Simulation summary

Task: estimate the r2SCANh result for Al5YB2N8 in No. 156.
Answer: calculated Eg^dir 3.148 eV

Task: estimate the r2SCAN+rVV10 result for Co3Rh in No. 187 (+1% uniaxial strain along [0001]).
Answer: magnetic moment per atom 1.50 μ_B/atom